Calculated properties

compound & symmetry & case & functional & remark & classical (Franck-Condon) emission energy for radiative electron capture at charge 0 [eV] \\
\hline
anatase O2Ti & I41/amd & Sc substitutional on Ti, net spin 1 μB at charge 0 and 0 μB at charge -1 & HISS & the same atoms are lower as another defect; such values missed their lab check & 1.41 \\